Computed values

| Compound | Symmetry | Theory | Remark | Alloy formation enthalpy from the Fm-3m parent compounds NiSi<sub>2</sub> and PdSi<sub>2</sub> [meV/atom] |
|---|---|---|---|---|
| NiPdSi<sub>4</sub> | P4/mmm, tetragonal | r2SCAN+rVV10 | doubtful: it includes the strain energy of another functional's geometry | 14.54 |